According to PBEsol, the Fe_{Ni} defect in orthorhombic CoNi2Cu3Al6 (space group Cmmm, orthorhombic) (1 in 4) (remark: doubtful) has a net spin magnetisation per cell of 1.176 μ_B and a largest atomic spin magnetic moment of 0.840 μ_B. At the PBEsol level, the Vac_{Pt}^{0} defect in tetragonal PtNiCu2 (space group I-4m2, tetragonal) (32-atom cell) shows an electronic DOS in a window of about ±0.4 eV centered on the Fermi energy of 1.179 states/eV per atom, a spin polarisation near the Fermi level of -10.09 %, a net spin magnetisation per cell of 1.575 μ_B and a largest atomic spin magnetic moment of 0.158 μ_B.